Computed values

crystal  space group  method  local magnetic moment on Np [Bohr magnetons]
CsNp2S5  Immm  r2SCAN+rVV10  2.77